formula  symmetry  case  method  remark  result  measured
Bi2Sb2Se3STe2  Pm  -  DFT (LDA)  -  ΔEf -0.21 eV atom⁻¹  -
Ba3Mn2O8  R-3m  neutral vacant Ba site (6-fold site), 26-atom simulation cell, with respect to the elemental phases  DFT-r2SCAN  doubtful: two programs disagree under PBEsol  formation enthalpy 8.42 eV  -
AlN  -  substitutional C impurity at the N site, 1 in every 24 substituted  DFT-PBE  -  total spin magnetic moment of the cell 1 μ_B; largest local magnetic moment (spin contribution) 0.328 μ_B  -
C15 CaPt2  Fd-3m  Sc substituting for Ca, 1 in 8  DFT-PBE  -  density of states within about 0.4 eV of the Fermi energy 0.642 states/eV per atom  -
CdCl2-type NiCl2  -  nanosheet, number of layers: 1  PBE+D3(BJ)  -  largest local magnetic moment (spin contribution) 1.474 μ_B  -
Ge2N2O  Cmc21  (010)-oriented surface, 8.7 Å thick layer  HSE06@PBE  -  computed electronic band gap 2.95 eV  -
SiGe  Pmma  -  rSCAN  -  computed largest Eg near the Fermi energy 0.594 eV; computed energy of the lowest unoccupied state relative to the highest occupied state 0.594 eV  Si0.5Ge0.5 (alloy, amorphous): optical gap = 1.43 eV (film, hydrogenated a-Si,Ge:H, about 50 at.% Ge, magnetron sputtered, Tauc plot)
α-Ti  P63/mmc  neutral O interstitial defect, 36-atom simulation cell, with respect to the elemental phases  MACE-MPA-0 (machine-learned potential)  -  formation enthalpy -5.76 eV  -
HfZr2TiN4  Cmmm  -  DFT-PBE  -  ΔEf -1.70 eV atom⁻¹  -
Ag  Fm-3m  (110) surface, 17.6 Å film  LDA (VWN)  doubtful: it includes the strain energy of another functional's geometry  surface formation energy 1.30 J m-2  Ag (Fm-3m): mean surface energy = 1.14 J/m² (crystal-vapor)
Ge5SiN8  I-4  neutral vacant N site (next to 3 Ge), 28-atom simulation cell, with respect to the elemental phases  AM05  doubtful: it includes the strain energy of another functional's geometry  formation enthalpy 2.42 eV  -
TlAlSSe  R3m  neutral Se vacancy, 28-atom cell  DFT-PBEsol  -  average outward movement of the atoms coordinating the defect site 0.262 Å; maximum host-atom displacement 0.264 Å  -
SnSi3C4  P-43m  substitutional P impurity at the Sn site, 1 in every 4 substituted  revPBE  doubtful  total spin magnetic moment of the cell 0.390 μ_B; largest local magnetic moment (spin contribution) 0.008 μ_B  -
InGaPSb  P3m1  (11-20)-oriented surface, 4.3 Å thick layer  DFT-PBE  -  electron affinity (EA) 3.80 eV  -
Sn2CSi  P-4m2  substitutional Bi impurity at the Sn site, 1 in every 16 substituted  DFT-PBEsol  -  density of states within about 0.4 eV of the Fermi energy 0.179 states/eV per atom  -
B2 FeRh  Pm-3m  (110) surface, 12.6 Å film  DFT-PBEsol  -  electron work function 4.93 eV  -